According to r²SCAN+rVV10, the band of the torsion of CH3 bonded to N (mixed with the skeletal bend at Si bonded to two C, N and O; the higher in wavenumber of 2 such; one mode per cell) at the reacting site after the step O-H* + SiMe2(NMe2)2 → O-SiMe2(NMe2)* + HNMe2 on (-111) facet of monoclinic HfO2 hydroxylated to 2.3 terminal and 2.3 bridging OH sites per nm² (supercell cross-section 1.3 nm²) (remark: the product may have lower forms) has a relative contribution of the named vibration to the band of 65 %. According to r²SCAN+rVV10, the band of the bend of CH bonded to two C and Hf (mixed with the C-C stretch of CH bonded to two C and Hf; the highest in wavenumber of 5 such; 2 modes per cell) at the reacting site before the step O-Hf(C5H5)(NMe2)2* → O-HfH(C5H5)(NMe2)* + MeN=CH2 (earlier: HfCp(NMe2)3 binds at O-H and loses NMe2 as HNMe2) on α-cristobalite SiO2(101) with 4.9 single silanols per nm² (1.6 nm² cell) has a relative contribution of the named vibration to the band of 48 %. At the r²SCAN+rVV10 level, the band of the rock of CH3 bonded to O (mixed with the bend of NH bonded to two Si; 7 modes per cell) at the reacting site after the step N-H* + Hf(OMe)4 → N-Hf(OMe)3* + MeOH on (0001) surface of β-Si3N4 bearing 6.0 NH2 and 6.0 NH per square nanometer (supercell cross-section 1.5 nm²) (remark: the product may have lower forms) shows a relative contribution of the named vibration to the band of 78 %. According to r²SCAN+rVV10, the band of the antisymmetric Mo-F stretch of F bonded to Mo (mixed with the bend of OH bonded to two Al; 2 modes per cell) at the reacting site before the step O-H* + O-MoF5* → (O)2MoF4* + HF (earlier: MoF6 binds at O-H and loses F as HF) on hydroxylated α-Al2O3(0001) (15.3 bridging OH/nm²) (supercell cross-section 1.4 nm²) (remark: less sure, as it couples to atoms that were held) has a relative contribution of the named vibration to the band of 60 %.